Simulation summary

| Compound | Theory | Remark | DC dielectric constant |
|---|---|---|---|
| amorphous hafnium aluminum silicon oxynitride (Hf0.56Al0.3Si0.14O1.147N0.469) | r²SCAN | a learned potential made the glass | 15.3 |
| a-Sn0.33In0.29Ge0.25Si0.13Ox | r²SCAN | a learned potential made the glass | 11.6 |
| amorphous indium tin zinc oxide (Sn/(In+Sn+Zn) = 0.26, Zn/(In+Sn+Zn) = 0.26) | r²SCAN | a learned potential made the glass | 15.6 |
| a-Ta0.62Y0.38Ox | r²SCAN | a learned potential made the glass | 19.0 |
| a-ZrHfTiOx (Zr:Hf:Ti = 54:27:19) | r²SCAN | a learned potential made the glass | 22.0 |
| amorphous Zn80Ge20 oxide | r²SCAN | a learned potential made the glass | 11.7 |
| a-Te0.63As0.22Ge0.15 | r²SCAN | a learned potential made the glass | 21.9 |
| amorphous hafnium aluminum lanthanum oxynitride (Hf0.74Al0.18La0.08O1.247N0.416) | r²SCAN | a learned potential made the glass | 19.2 |
| a-Si0.74Y0.15Ge0.11Ox | r²SCAN | a learned potential made the glass | 5.45 |
| amorphous silicon oxynitride (SiO0.563N0.958) | r²SCAN | a learned potential made the glass | 7.21 |
| amorphous Sn65Ga35 oxide | r²SCAN | a learned potential made the glass | 15.0 |
| amorphous zinc gallium indium oxide (Ga/(Zn+Ga+In) = 0.2, In/(Zn+Ga+In) = 0.12) | r²SCAN | a learned potential made the glass | 12.7 |
| amorphous As21Ge21Se30S28 | r²SCAN | a learned potential made the glass | 8.48 |
| amorphous silicon aluminum oxynitride (Si0.67Al0.33O0.88N0.637) | r²SCAN | a learned potential made the glass | 7.33 |
| a-GeTiTeOx (Ge:Ti:Te = 28:22:50) | r²SCAN | a learned potential made the glass | 16.2 |
| amorphous silicon boron calcium oxynitride (Si0.57B0.3Ca0.13O0.655N0.71) | r²SCAN | a learned potential made the glass | 7.08 |
| a-B0.64Si0.36Ox | r²SCAN | a learned potential made the glass | 3.78 |
| amorphous indium zinc tin oxide (Zn/(In+Zn+Sn) = 0.24, Sn/(In+Zn+Sn) = 0.21) | r²SCAN | a learned potential made the glass | 16.9 |
| a-Zr0.52Hf0.37Sc0.11Ox | r²SCAN | a learned potential made the glass | 21.6 |
| a-Ti0.66Hf0.28La0.06Ox | r²SCAN | a learned potential made the glass | 24.4 |
| amorphous Ge32Se68 | r²SCAN | a learned potential made the glass | 8.47 |
| amorphous aluminum lanthanum yttrium oxynitride (Al0.82La0.1Y0.08O0.879N0.414) | r²SCAN | a learned potential made the glass | 12.0 |
| amorphous silicon yttrium lanthanum oxynitride (Si0.8Y0.15La0.05O0.568N0.888) | r²SCAN | a learned potential made the glass | 9.81 |
| a-Si0.57Al0.43Ox | r²SCAN | a learned potential made the glass | 5.32 |